Simulation summary

* chlorine incorporated in place of oxygen in an amorphous Ga-Zn-O network (Ga-to-Zn ratio of 5 to 1), O site originally coordinated by three Ga at 1.83, 1.84 and 1.92 Å, Fermi level at the CBM, relative to ½Cl2 and ½O2: DD-PBE0 (remark: a learned potential made the glass; not checked against measurements; one site in one model) charged-state formation energy (q = +1) 4.38 eV
* the aqueous cleavage of the Sc-N bond of Sc(OH)2(H2O)-NHSc(OH)2(H2O) (a cluster model of ScN) by water, 3 further explicit waters, in pure water, hydrolysis: PBE0-D3(BJ)/SMD//B3LYP-D4 (remark: this method missed its lab check; the change with temperature is unreliable; the metal has fewer neighbors than in many solids, so may react far more easily than its film; the metal may hold too few waters; ωB97M-V's barriers on metals are below measured ones; forms with a further bridge, which can be much lower, were left out) per-bond log10 TST rate (rate in s⁻¹) in water alone at T = 80 °C 5.7, per-bond log10 TST rate (rate in s⁻¹) in water alone at T = 160 °C 6.7
* methylated amorphous SiO2 (a model of SiOCH), with 2.8 Si-CH3 and 1.4 OH per nm², tricarbonyl(trimethylenemethane)ruthenium adsorbed, 1.45 nm² cell: optB88-vdW//r2SCAN+rVV10 (remark: not checked against measurements; one patch of a glass that a learned potential made; the slab may have a lower form) molecular E_ads, negative for exothermic adsorption -0.78 eV
* MAX-phase V2GeC, after r2SCAN structural relaxation: r2SCAN+SOC + Boltzmann transport with a constant mean free path (remark: the same calculation in r2SCAN missed its lab check; the mean Hall coefficient's sign depends on the scattering that is assumed) ordinary Hall coefficient R0 at 295 K in a weak field parallel to a (negative for electron-like carriers) -1.72 ×10⁻¹⁰ m³/C, low-field ordinary Hall coefficient RH at 295 K for B ∥ c -0.182 ×10⁻¹⁰ m³/C, ordinary Hall coefficient R0 in the weak-field limit at 295 K, averaged over directions (negative for electron-like carriers) -1.21 ×10⁻¹⁰ m³/C
* CCCCC(ads) → CCC(ads) + C2(ads) on CoSi2(111) with Si termination: rev-vdW-DF2 (remark: this method missed its lab check; the surface itself rearranges) ETS − EIS, with the adsorbed reactant as initial state 1.60 eV
* one Br atom filling a monovacancy 3.9 Å beneath the Pd(100) surface: rev-vdW-DF2 Δz of Br from the topmost clean-surface atoms (positive outward) -3.74 angstrom, distance of Br from the ideal lattice position 0.15 angstrom, distance from the bromine atom to its nearest palladium neighbor 2.74 angstrom, q_Bader(Br) -0.07 e, maximal displacement magnitude among host atoms 0.10 angstrom
* TiCl4 on clean tetragonal SrTiO3(001) with an outermost TiO2 layer, 0.83 intact molecules per nm²: r2SCAN+rVV10 (remark: not checked against measurements; partly dissociated, with a bond stretched by over 18%; the real surface's reconstruction is left out; at best metastable, as a reacted form is lower in r2SCAN+rVV10; a bond of the surface opens) adsorbate binding energy Eb (more negative = stronger binding) -3.19 eV
* gaseous Ga(CF3), name: (trifluoromethyl)gallium: PBE0-D3(BJ)//ωB97X-D3(BJ) (remark: not checked against measurements) adiabatic ionization potential 8.35 eV, EA_vert 0.60 eV, adiabatic electron affinity 0.67 eV, VDE (anion) 0.73 eV
* cubic rocksalt (B1) AlN with zinc and tungsten substituting 6.25% and 2.08% of the cations, respectively, 0 GPa, Al44Zn3WN48 quasirandom supercell, single configuration: r2SCAN+rVV10 (remark: not checked against measurements) a-axis lattice constant 4.063 angstrom
* pristine W(110), tricarbonyl(cycloheptatriene)molybdenum adsorbed on a full inhibitor layer of 3-hexyne (bound by hexyne → C6H9* + ½ H2; 3.4 per nm²), less one molecule per cell,, A = 1.48 nm² per cell: transition-state theory on r2SCAN+rVV10 (remark: not checked against measurements; it binds more strongly between the inhibitors; with estimated vibrations) kB T² d ln k_des/dT for molecular desorption at 250 °C 0.99 eV, log10 of the desorption prefactor of the molecularly adsorbed species in s⁻¹ at 250 °C 22.1, log10(k_des/s⁻¹) for molecular desorption at 150 °C 10.3, log10(k_des/s⁻¹) for molecular desorption at 250 °C 12.6
* gas-phase addition reaction of MoO2Br2 with SiH4 giving MoO(SiH3)(OH)Br2: transition-state theory with Eckart tunneling on CCSD(T)//ωB97X-D3(BJ) (remark: not checked against measurements; may be far slower at low pressure; its basis overbinds saddles with such heavy atoms, so the barrier is probably too low) base-10 logarithm of the limiting high-pressure rate constant k∞ in cm³ molecule⁻¹ s⁻¹ at 100 °C -37.3, base-10 logarithm of the limiting high-pressure rate constant k∞ in cm³ molecule⁻¹ s⁻¹ at 200 °C -32.4, base-10 logarithm of the limiting high-pressure rate constant k∞ in cm³ molecule⁻¹ s⁻¹ at 300 °C -29.0, base-10 logarithm of the limiting high-pressure rate constant k∞ in cm³ molecule⁻¹ s⁻¹ at 400 °C -26.6
* clean copper (111) surface, ordered monolayer of the phosphonic acid C12H27O3P (R-PO(OH)2 → RPO3H* + ½ H2, R = dodecyl): optB88-vdW on rev-vdW-DF2 geometries (remark: not checked against measurements; a small difference, which magnifies errors) energy change per molecule added on taking the packing density from 3.64 to 4.55 per nm² (negative if energy is released) -3.0 eV, energy change per molecule added on taking the packing density from 4.55 to 5.21 per nm² (negative if energy is released) -2.7 eV
* transition state of the gas-phase reaction HfCpCl3 + Si(OH)(OSiH3)3 → Hf(OSi(OSiH3)3)Cl3 + CpH, singlet path; second reactant: a molecular model of a lone silanol; surface modeled: silica: ωB97X-D3(BJ) (remark: another of the model's groups binds in the highest saddle, which may lie too low) imaginary frequency magnitude 1276 cm-1, Hf···Si separation in the additional bonding contact between the reactants 3.54 angstrom, Hf–Si Mayer BO (additional inter-reactant bond) 0.14, Hf···H separation in the additional bonding contact between the reactants 2.35 angstrom, Hf–H Mayer BO (additional inter-reactant bond) 0.18, net Hirshfeld charge on the first reactant moiety 0.01 e
* amorphous SiBCN with 8% H (modelled as Si28B24N54C8H10), reaction Si-C + HF → Si-F + H-C of one molecule with one Si-C bond, at one 1.9 Å bond picked for a low transition state, with the attacked Si bonded to 3 N and 1 C, and the leaving C to 2 B and 2 Si at angles of 91°, 109° and 118° to the bond: r2SCAN+rVV10 (remark: this method missed its lab check on reaction energies; the glass is a bond-switching model; this glass's gap and easiest reactions may be those of defects; the molecule splits at another bond first; the attacked bond doesn't fully break) ΔE_rxn (vs. free molecule + empty glass, negative = favourable) -0.07 eV
* the aqueous cleavage of the Si-O bond of Si(OH)3-OSi(OH)3 (a cluster model of SiO2) by F⁻, 2 further explicit waters, etchant at 1 mol/L, associative path: ωB97M-V/SMD//B3LYP-D4 (remark: this method missed its lab check) effective activation Gibbs energy at 25 °C (maximum rise above the lowest preceding minimum, reactants included) 55.5 kJ/mol, log10 of the Eyring rate constant per bond (s⁻¹) at 25 °C and 1 M etchant 3.1, log10 of the dilute-limit bimolecular TST rate constant per bond in M⁻¹ s⁻¹ at 25 °C 6.6
* c-BN, nickel dopant on a boron site (Ni_B), charge state 0, 3 unpaired spins: hybrid DFT (HSE06) (remark: its small supercell probably lowers the symmetry; from a small supercell, whose images affect the defect strongly) radial distance R of the 4 nearest N atoms from Ni 1.77 angstrom, harmonic nickel–nitrogen stretch constant for the 4 closest nitrogen atoms 20.9 eV/Å²
* zincite (ZnO), palladium dopant on a zinc site (Pd_Zn), net magnetization 2 μB (q = +2), 3 μB (q = +1): HISS + one-dimensional multiphonon theory with HSE06 coupling (remark: a lower electronic state was found; one vibration describes it poorly; other routes probably dominate; such values missed their lab check badly, and real capture can be far faster) direct multiphonon electron capture cross-section at room temperature, charge state +2 1.5e-20 cm²
* diamond cubic Si (Fd-3m), Y on Si's site, in its lowest form at each charge: hybrid DFT (HSE06) CTL (0/-1) referenced to the valence band edge, cell volume changed hydrostatically by -1.5% 0.477 eV, CTL (0/-1) referenced to the valence band edge, cell volume changed hydrostatically by +1.5% 0.512 eV, (0/-1) transition level above the valence band maximum under -2% biaxial (001) in-plane strain, for the lowest-energy orientation 0.419 eV, (0/-1) transition level above the valence band maximum under +2% biaxial (001) in-plane strain, for the lowest-energy orientation 0.414 eV, (0/-1) charge transition level above the VBM at -1% strain under uniaxial stress along [110], most favorable defect orientation 0.414 eV, (0/-1) charge transition level above the VBM at +1% strain under uniaxial stress along [110], most favorable defect orientation 0.483 eV
* zinc-blende silicon carbide, manganese replacing carbon, charge state +1, 2 unpaired electrons, off-site Mn resembling a vacancy-interstitial pair, free-carrier scattering neglected, defect concentration 1 × 10²⁰ cm⁻³: HSE06 (partly with r2SCAN force constants) + T-matrix and Boltzmann transport (remark: the same calculation in r2SCAN missed its lab check on dopants that give free carriers; the defect's scattering is probably a little low; leaves out scattering by the defect's spin or reorientation; from a small supercell, whose images affect the defect strongly) average phonon-defect relaxation rate 1/τ at 2 THz, force-constant change only 0.35 ns⁻¹, average phonon-defect relaxation rate 1/τ at 3 THz, force-constant change only 2.1 ns⁻¹, average phonon-defect relaxation rate 1/τ at 4 THz, force-constant change only 9.1 ns⁻¹, average phonon-defect relaxation rate 1/τ at 6 THz, force-constant change only 130 ns⁻¹, average phonon-defect relaxation rate 1/τ at 8 THz, force-constant change only 220 ns⁻¹, average phonon-defect relaxation rate 1/τ at 12 THz, force-constant change only 140 ns⁻¹
* the aqueous oxidation of the Ga-As bond of Ga(OH)2(H2O)-AsH2 (a cluster model of GaAs) by H2O2, 2 further explicit waters, etchant at 1 mol/L, multistep oxidation: PBE0-D3(BJ)/SMD//B3LYP-D4 (remark: this method missed its lab check; includes the metal's uptake of water; the metal may hold too few waters) ΔGRC relative to isolated reactants (T = 25 °C) -8.2 kJ/mol, Gibbs energy of the first transition state relative to the separated reactants (As-O forms, O-O breaks and 2 H transfers, 25 °C) 80.0 kJ/mol, Gibbs energy of the intermediate relative to the separated reactants (with the bond whole and no new group other than water on the metal after the oxidant has split, 25 °C) -282.1 kJ/mol, Gibbs energy of the second transition state relative to the separated reactants (Ga-O forms and Ga-As breaks, 25 °C) -262.8 kJ/mol, Gibbs free energy change from the separated reactants to the product complex at 25 °C -307.9 kJ/mol
* amorphous In2O3, In atom (bonded to 6 O at 2.07 to 2.33 Å), defect-free, quenched sample 4: LAK on r2SCAN geometries (remark: such values missed their lab check, which had only other elements; a learned potential made the glass) C_Q(¹¹⁵In) -203 MHz
* cubic TiF2 (Fm-3m, cubic): RPBE//rev-vdW-DF2 (remark: not checked against measurements; open d shells are described poorly without a U) harmonic-phonon reaction enthalpy for formation from solid Ti and F2 gas (298 K, 1 bar) -2.581 eV per atom
* W vacancy in a stack of monoclinic HfO2(010) between W(110) electrodes, at interface 1, in the electrode monolayer next to the oxide, with 2 O–defect and 8 W–defect bonds, 9.4×10¹³ cm⁻²: hybrid DFT (HSE06) (remark: one site in one model; only its sign was checked against measurements) electron Schottky barrier shift (positive if the effective work function rises) -0.12 eV
* Al/Ni-terminated NiAl(110) with H at the transition state for inward diffusion, between the most stable adsorbed and absorbed (≤ 2.15 Å deep) states of H, at 1.4 atoms/nm²: rev-vdW-DF2 maximal displacement magnitude among host atoms 0.44 angstrom, lattice distortion energy of the host 0.37 eV
* GaN(10-10) with full NH2 coverage of the surface Ga sites and full H coverage of the surface N sites (one per site), reaction N-H* + N-GaMe2* → (N)2GaMe* + CH4 (later ligand exchange; following N-H* + GaMe3 → N-GaMe2* + CH4; the grafted Ga is bonded to one N and one NH2 of the surface), A = 0.99 nm² per surface cell: HSE06-D3(BJ)//r2SCAN+rVV10 (remark: r2SCAN+rVV10 missed its lab check on barriers; a lower path may exist) Ea 1.84 eV
* gas-phase dissociation RuCpCl(CO)2 → RuCp(CO)2 + Cl: ωB97M-V//ωB97X-D3(BJ) (remark: not checked against measurements) BDE at 0 K 3.38 eV
* hydroxylated (0001) surface of α-Al2O3 with a bridging OH density of 15.3 nm⁻², C atom (bonded to 3 H and Al; one of 2 alike) of intact adsorbed AlMe2Cl, adsorbed at a surface density of 0.73 × 10¹⁴ per cm²: r2SCAN ΔSCF on r2SCAN+rVV10 geometries (remark: its lab check passed, but had no case like this) C 1s binding energy (referenced to the vacuum level of the adsorbate-free surface, calibrated to one measured line) 287.38 eV
* InAl7N8 (Cm), interstitial W, an ordered alloy: r2SCAN with HSE06 band edges (remark: a lower state may be missing; spin-orbit coupling matters here, and is left out; less sure for a partly filled d or f shell; a charge may not be stable; an unsure finite-size correction; the host's gap may be too narrow) (6+/5+) charge transition level above the VBM 0.08 eV, (6+/5+) charge transition level below the CBM 4.45 eV, (5+/4+) charge transition level above the VBM 0.22 eV, (5+/4+) charge transition level below the CBM 4.31 eV
* Ag_2/ML-WSe2 (ML = monolayer), most favorable adsorption geometry found, cluster unreacted with the surface: HSE06+D3(BJ)//r2SCAN+rVV10 (remark: the same calculation in r2SCAN+rVV10 missed its lab check) binding energy per atom relative to isolated adatoms (positive = bound) 0.56 eV, energy required to detach a single atom from the cluster onto the bare surface as an isolated adatom 1.11 eV, energy released per atom on forming the adsorbed cluster from free gas-phase atoms (positive if exothermic) 1.32 eV
* gaseous C2HF⁺, doublet, cation of: fluoroacetylene: ωB97X-D3(BJ) Hirshfeld group charge of CH 0.44 e, charge from Hirshfeld population analysis on the C atom with no H attached 0.36 e, net Hirshfeld charge on the F atom 0.19 e, Hirshfeld spin population of the CH fragment 0.54, Hirshfeld spin on the C not bound to H 0.35, Hirshfeld spin population on the F atom 0.11
* interstitial H in amorphous In-Ga-Zn-O with an In:Ga:Zn atomic ratio of 1:2:1, averaged over sites: HSE06 (relaxed in HSE06) + transition-state theory with r2SCAN prefactors (remark: a learned potential made the glass; not checked against measurements; only 14 of 32 sites gave a value; in r2SCAN it would probably ionise first at some sites; a larger cell would probably lower r2SCAN's barrier at some sites) base-10 logarithm of the transition-state-theory rate (per second) for metal-bound H to hydroxyl conversion over the lowest barrier, q = -1, 100 °C -1.8, base-10 logarithm of the transition-state-theory rate (per second) for metal-bound H to hydroxyl conversion over the lowest barrier, q = -1, 250 °C 2.5, base-10 logarithm of the transition-state-theory rate (per second) for metal-bound H to hydroxyl conversion over the lowest barrier, q = -1, 400 °C 4.9
* a-InGaZnO (In:Ga:Zn = 2:1:2), O atom (bonded to 3 In; 3.37 Å from the defect) at an O vacancy (charge 0; the missing O was bonded to 3 In and 1 Ga; nearest metals Ga at 1.8 Å, In at 2.0 Å, In at 2.4 Å, In at 2.5 Å and Ga at 3.5 Å): LAK on r2SCAN geometries (remark: such values missed their lab check; a learned potential made the glass) oxygen-17 quadrupolar coupling C_Q 5.34 MHz